Crystal, Case, Method, Remark, Net s spin on the atom (in its PAW sphere) [electrons], Net p spin on the atom (in its PAW sphere) [electrons]
a-InGaZnO4 model prepared by cooling at 270 K/ps, "O atom (neighbours Ga at 1.82 Å (which has 4 O), In at 2.03 Å (4 O), Zn at 2.18 Å (3 O); 1.95 Å from the defect) at an O vacancy holding one H (charge 0; as H on metal; the missing O was bonded to 1 In, 1 Ga and 1 Zn; nearest metals Zn at 1.4 Å, Ga at 2.0 Å, In at 3.0 Å, In at 3.2 Å and Ga at 3.3 Å)", r2SCAN, a learned potential made the glass; it may ionize in a larger cell; this form is never the stable one in HSE06, 0.006, 0.095